Simulation summary

The reaction HfCpCl3 → C5H4Cl3Hf* + H* (by C-H scission; HfCpCl3 = trichloro(cyclopentadienyl)hafnium) at a full inhibitor layer of aniline (bound by aniline → C6H6N* + ½ H2; 2.7 per nm²) on W (110), bare (supercell area 1.48 nm², p_gas = 10 Pa) was studied in transition-state theory on r2SCAN+rVV10 (remark: not checked against measurements; assumes that the H is carried off; with estimated vibrations), where its log10 of the net rate per site in s⁻¹, ignoring competing reactions (150 °C) equals -9.9, its log10 of the net rate per site in s⁻¹, ignoring competing reactions (250 °C) equals -8.4 and its log10 of the net rate per site in s⁻¹, ignoring competing reactions (350 °C) equals -7.3.
Within r2SCAN+rVV10, the reaction [C2H3O2]* + HfCpCl3 → Cl* + [C2H3O2]Hf(C5H5)Cl2* (HfCpCl3 = trichloro(cyclopentadienyl)hafnium) at a full inhibitor layer of acetic acid (bound by AcOH + OH* → C2H3O2* + H2O; 6.7 per nm²), less one molecule per cell, on amorphous HfO2 with 6.7 OH per nm² (1.19 nm² cell) (remark: not checked against measurements; one patch of a glass that a learned potential made; other bonds change too) is found to have a reaction energy (from the separated reactants to the adsorbed products) of -0.29 eV.
The reaction Mo(NtBu)2(NMe2)* + H2 → MoH(NtBu)2* + HNMe2 on amorphous MoO3 with 4.1 OH per nm² (a model of molybdenum's native oxide), carrying the product of O-H* + Mo(NtBu)2(NMe2)2 → O-Mo(NtBu)2(NMe2)* + HNMe2 (1.46 nm² cell, gas at 10 Pa) was studied in transition-state theory on HSE06-D3(BJ)//r2SCAN+rVV10 (remark: not checked against measurements; from a constrained structure, not a true saddle; one patch of a glass that a learned potential made; with estimated vibrations), where its log10 of the net rate per site in s⁻¹, ignoring competing reactions (150 °C) equals -7.3, its log10 of the net rate per site in s⁻¹, ignoring competing reactions (250 °C) equals -5.1, its log10 of the net rate per site in s⁻¹, ignoring competing reactions (350 °C) equals -3.7 and its log10 of the net rate per site in s⁻¹, ignoring competing reactions (450 °C) equals -2.6.
Within transition-state theory on rev-vdW-DF2//r2SCAN+rVV10, HfCl4 adsorbed on a full inhibitor layer of 1,3-diisopropylimidazol-2-ylidene (bound by IiPr → C9H15N2* + ½ H2; 1.9 per nm²), less one molecule per cell, on Ru (0001), bare (supercell area 1.57 nm², p_gas = 10 Pa) (remark: not checked against measurements; with estimated vibrations) is found to have a log10 of the equilibrium fractional coverage by the intact molecule, ignoring reactions (250 °C) of 0.0.
The reaction N-H* + Mn(iPr-amd)2 → N-Mn(iPr-amd)* + HiPr-amd (Mn(iPr-amd)2 = bis(N,N'-diisopropylacetamidinato)manganese) on amorphous Si3N4, surface groups: 4.3 NH2/nm² + 4.3 NH/nm² (2.33 nm² periodic slab model) was studied in optB88-vdW//r2SCAN+rVV10 (remark: r2SCAN+rVV10 missed its lab check on barriers; a higher saddle may lie on the way; its edge-sharing tetrahedra may be unusually reactive; one patch of a glass that a learned potential made; the adsorbed molecule has a nearly broken bond; the slab has a lower form), where its activation barrier (from the adsorbed state) equals 0.18 eV.
Bis(ethylcyclopentadienyl)ruthenium adsorbed on a full inhibitor layer of 1,2-ethanedithiol (bound by ethanedithiol → C2H5S2* + ½ H2; 6.1 per nm²) on Cu (111), bare (1.48 nm² periodic slab model) was studied in transition-state theory on rev-vdW-DF2//r2SCAN+rVV10 (remark: not checked against measurements; with estimated vibrations), where its log10 of the rate constant of molecular desorption in s⁻¹ (150 °C) equals 11.9.
Within rev-vdW-DF2//r2SCAN+rVV10, the reaction O-H* + Hf(MeCp)2Me2 → O-Hf(MeCp)2Me* + CH4 (Hf(MeCp)2Me2 = dimethylbis(methylcyclopentadienyl)hafnium) on TiN(111) with a full monolayer of O at the next-layer N lattice sites and 1/3 ML H bonded to O (1.62 nm² periodic slab model) (remark: r2SCAN+rVV10 missed its lab check on barriers; a higher saddle may lie on the way) is found to have an activation barrier (from the adsorbed state) of 0.69 eV and a transition-state energy (relative to the separated reactants) of -0.23 eV.
Within r2SCAN+rVV10, hydridodimethylaluminium adsorbed on a-SiO2 with a surface OH coverage of 4.1 per nm² (1.45 nm² periodic slab model) (remark: one patch of a glass that a learned potential made; the slab has a lower form) is found to have a shortest distance from the molecule's Al to the surface's O of 1.94 Å, an elongation of the molecule's most stretched Al-H bond on adsorption of 4 % and a net Bader charge of the adsorbed molecule of 0.09 e.